InPdSc2 [P4/mmm] by r²SCAN => reflectance at a wavelength of 450 nm 39 %, reflectance at a wavelength of 550 nm 46 %, reflectance at a wavelength of 633 nm 49 %, reflectance at a wavelength of 650 nm 50 %
Pt2Te3S [C2/m] by r²SCAN+rVV10 => reflectance at a wavelength of 450 nm 48 %, reflectance at a wavelength of 550 nm 49 %, reflectance at a wavelength of 633 nm 48 %, reflectance at a wavelength of 650 nm 48 %
Ti4ZnN2S [P-6m2] by r²SCAN => reflectance at a wavelength of 450 nm 52 %, reflectance at a wavelength of 550 nm 54 %, reflectance at a wavelength of 633 nm 53 %, reflectance at a wavelength of 650 nm 53 %
CuAgIn2 [Imm2] by r²SCAN => reflectance at a wavelength of 450 nm 76 %, reflectance at a wavelength of 550 nm 72 %, reflectance at a wavelength of 633 nm 71 %, reflectance at a wavelength of 650 nm 71 %
TiNbSb [Pnma] by r²SCAN => reflectance at a wavelength of 450 nm 51 %, reflectance at a wavelength of 550 nm 53 %, reflectance at a wavelength of 633 nm 55 %, reflectance at a wavelength of 650 nm 56 %
La3Y3ScSe8 [R-3m] by r²SCAN+rVV10 => reflectance at a wavelength of 450 nm 10 %, reflectance at a wavelength of 550 nm 14 %, reflectance at a wavelength of 633 nm 14 %, reflectance at a wavelength of 650 nm 16 %
Ru5Ta2MgB2 [P4/mbm] by r²SCAN => reflectance at a wavelength of 450 nm 54 %, reflectance at a wavelength of 550 nm 54 %, reflectance at a wavelength of 633 nm 50 %, reflectance at a wavelength of 650 nm 50 %
Rh2SbTe [P-6m2] by r²SCAN => reflectance at a wavelength of 450 nm 43 %, reflectance at a wavelength of 550 nm 51 %, reflectance at a wavelength of 633 nm 56 %, reflectance at a wavelength of 650 nm 58 %
Zn3In3Ga8 [Immm] by r²SCAN => reflectance at a wavelength of 450 nm 87 %, reflectance at a wavelength of 550 nm 87 %, reflectance at a wavelength of 633 nm 86 %, reflectance at a wavelength of 650 nm 86 %
AlGa12Mg3 [P4/mmm] by r²SCAN => reflectance at a wavelength of 450 nm 89 %, reflectance at a wavelength of 550 nm 90 %, reflectance at a wavelength of 633 nm 90 %, reflectance at a wavelength of 650 nm 90 %
Al4PdSr2Si3 [P-4m2] by r²SCAN => reflectance at a wavelength of 450 nm 56 %, reflectance at a wavelength of 550 nm 49 %, reflectance at a wavelength of 633 nm 53 %, reflectance at a wavelength of 650 nm 53 %
PdSr2O4 [I4/mmm] by r²SCAN => reflectance at a wavelength of 450 nm 14 %, reflectance at a wavelength of 550 nm 19 %, reflectance at a wavelength of 633 nm 26 %, reflectance at a wavelength of 650 nm 27 %
LaRuGeSi2 [I4mm] by r²SCAN => reflectance at a wavelength of 450 nm 49 %, reflectance at a wavelength of 550 nm 52 %, reflectance at a wavelength of 633 nm 56 %, reflectance at a wavelength of 650 nm 55 %
GaPtTm [Pnma] by r²SCAN => reflectance at a wavelength of 450 nm 40 %, reflectance at a wavelength of 550 nm 46 %, reflectance at a wavelength of 633 nm 49 %, reflectance at a wavelength of 650 nm 50 %
Zn2NiSr [R-3m] by r²SCAN => reflectance at a wavelength of 450 nm 58 %, reflectance at a wavelength of 550 nm 59 %, reflectance at a wavelength of 633 nm 57 %, reflectance at a wavelength of 650 nm 58 %
AuLa4AsSe2 [P2/m] by r²SCAN+rVV10 => reflectance at a wavelength of 450 nm 24 %, reflectance at a wavelength of 550 nm 20 %, reflectance at a wavelength of 633 nm 20 %, reflectance at a wavelength of 650 nm 24 %
Sr2Zn3 [Cmce] by r²SCAN => reflectance at a wavelength of 450 nm 56 %, reflectance at a wavelength of 550 nm 68 %, reflectance at a wavelength of 633 nm 71 %, reflectance at a wavelength of 650 nm 71 %
Hf3O [R-3c] by r²SCAN => reflectance at a wavelength of 450 nm 49 %, reflectance at a wavelength of 550 nm 45 %, reflectance at a wavelength of 633 nm 50 %, reflectance at a wavelength of 650 nm 51 %
CuTbGe [P6_3mc] by r²SCAN => reflectance at a wavelength of 450 nm 37 %, reflectance at a wavelength of 550 nm 52 %, reflectance at a wavelength of 633 nm 63 %, reflectance at a wavelength of 650 nm 63 %
Pt2La6AsSe3 [C2/m] by r²SCAN+rVV10 => reflectance at a wavelength of 450 nm 26 %, reflectance at a wavelength of 550 nm 23 %, reflectance at a wavelength of 633 nm 19 %, reflectance at a wavelength of 650 nm 18 %
Ag4GeP10 [R3m] by r²SCAN => reflectance at a wavelength of 450 nm 37 %, reflectance at a wavelength of 550 nm 37 %, reflectance at a wavelength of 633 nm 36 %, reflectance at a wavelength of 650 nm 36 %
BiPtCa [Pnma] by r²SCAN => reflectance at a wavelength of 450 nm 44 %, reflectance at a wavelength of 550 nm 47 %, reflectance at a wavelength of 633 nm 48 %, reflectance at a wavelength of 650 nm 48 %
Ga3Pt4TaCa2 [P-4m2] by r²SCAN => reflectance at a wavelength of 450 nm 49 %, reflectance at a wavelength of 550 nm 57 %, reflectance at a wavelength of 633 nm 58 %, reflectance at a wavelength of 650 nm 57 %
Au2AgPdCa4 [R-3m] by r²SCAN => reflectance at a wavelength of 450 nm 51 %, reflectance at a wavelength of 550 nm 63 %, reflectance at a wavelength of 633 nm 65 %, reflectance at a wavelength of 650 nm 65 %